With DFT-PBEsol, we obtain for Ti2Co3RhIn2 [Pn-3m] a shear modulus G of 70 GPa and a Young modulus of 185 GPa. Calculations on AlB8 [P-3m1] with DFT-r2SCAN yield an E_f of 0.26 eV/atom. Calculations on the (110) surface of Na2MnFe2(PO4)3 [C2/c] with r²SCAN+U yield a WF of 4.76 eV. Calculations on ZrCo3Rh4 [I4/mmm] (double counting: fixed, bands: r2scan, kelvin: 600) with r²SCAN+DMFT at 600 K with a fixed double counting yield a magnetic-ion contribution to the states at the poorer edge of the DMFT gap (0 if there is no gap or a wide band sets it) of 0.00 %. Calculations on Ba2C [Fm-3m] with DFT-r2SCAN yield a V/N of 28.8 A^3/atom. With DFT-r2SCAN, we obtain for Y7Zn2H10 [I4/mmm] a calculated energy band gap of 0.00 eV. Calculations on beryllium silicate (Be2SiO4) [Pc] with DFT-r2SCAN yield a shear modulus G of 98 GPa and a Young modulus of 239 GPa. When Be2SiO4 (phenacite, R-3) is measured, the shear modulus is 98.9 GPa (single crystal, 298 K, isotropic average). Calculations on TaRu27Si26 [Pm-3m] with DFT-r2SCAN yield a density ρ of 8.95 g/cm3, a decomposition energy ΔE_d (compound minus competing phases) of 19 meV/atom, a cohesive energy (E_coh) of 6.18 eV/atom and a density of states at the Fermi level of 0.12 per eV per atom. With DFT-r2SCAN, we obtain for BaNb2Co2As4 [Pmna] (remark: the magnetic order is undecided) a total magnetic moment per atom of 0.00 μ_B/atom. With DFT-r2SCAN, we obtain for Li6TiSi [Pmn21] a density ρ of 1.24 g/cm3, a decomposition energy ΔE_d (compound minus competing phases) of 56 meV/atom, a cohesive energy (E_coh) of 2.52 eV/atom and a density of states at the Fermi level of 0.44 per eV per atom. With DFT-r2SCAN, we obtain for ScTaGe [I4/mmm] (remark: the magnetic order is undecided) a total magnetic moment per atom of 0.00 μ_B/atom. With r²SCAN+rVV10, we obtain for InAlO3 [C2/m] a V/N of 11.7 A^3/atom.